Simulation summary

crystal & space group & functional & quadrupole coupling size (Sc) [MHz] & highest NQR line (Sc) [MHz] & field gradient Vzz (Pd) [×10²¹ V/m²] & field gradient's asymmetry (Pd) & quadrupole coupling size (Pd) [MHz] & highest NQR line (Pd) [MHz] \\
\hline
PdScCa & P4/nmm, #129 & r²SCAN & 5.41 & 1.16 & -7.20 & 0.00 & 115 & 34.5 \\